Simulation summary

Formula & Space group & System & Theory & Result & expt. \\
\hline
tetragonal Be4YKN4 & #140 & - & DFT-HSE06 & theoretical band gap 2.45 eV & - \\
rhombohedral Sn4V6Gd & #166 & - & DFT-r2SCAN & net magnetic moment μ 0.57 μB per atom & - \\
tetragonal BiOBr & P4/nmm & - & DFT-HSE06 & theoretical direct gap E_g^dir 3.27 eV & smallest direct gap 3.0 eV (293 K, optical absorption) \\
orthorhombic FeNiRb2O4 & #17 & - & r2SCAN+U & maximum on-site magnetic moment 3.64 μB; magnetization 0.00 T; E(lowest non-FM order) − E(FM) -298 meV per magnetic atom & - \\
aluminium arsenide & - & - & DD-r2SCANH with spin-orbit coupling & theoretical band gap 2.25 eV & band gap 2.15 eV (zincblende, 298 K) \\
orthorhombic CrBa2O4 & #62 & double counting: following, kelvin: 600 & PBEsol+DMFT at 600 K & share of the density of states projected onto magnetic ions at the poorer edge of that gap 68 % & - \\
tetragonal RhY4Si & #124 & - & DFT-r2SCAN & atomic volume 25.3 Å^3/atom & - \\
monoclinic mercuric molybdate & #15 & - & an optimally tuned hybrid (PBE-based) & short-range HFX fraction α_SR (tuned) 20.6 %; spread of the WF selected for tuning 1.03 Å² & - \\
rhombohedral AlPt3La2 & #166 & - & DFT-PBE & theoretical density 12.16 g/cm^3; E_coh 5.80 eV per atom; DOS at E_F 0.72 per eV per atom & - \\
tetragonal AgBI4 & #82 & - & DFT-r2SCAN & theoretical band gap 3.09 eV & - \\
Cr2S3 & P-31c & - & DFT-r2SCAN & theoretical density 3.85 g/cm^3; energy relative to the most stable decomposition products -54 meV atom⁻¹; E_coh 4.21 eV per atom & density 3.87 g/cm³ (hexagonal); Cr2S3 (phase not stated): cohesive energy 4.05 eV per atom (heats of formation) \\
monoclinic AlPt2NaO6 & #12 & - & r2SCAN+rVV10 & theoretical density 7.26 g/cm^3; energy relative to the most stable decomposition products 50 meV atom⁻¹; E_coh 4.93 eV per atom & - \\